First-principles data

Br6Fr2Nb (space group Fm-3m) by PET-MAD-S 1.6 (machine-learned potential) -> mean atomic volume 35.7 Å^3/atom
Ir5Pt (space group P4/mmm) by r²SCAN+SOC -> mean atomic volume 14.4 Å^3/atom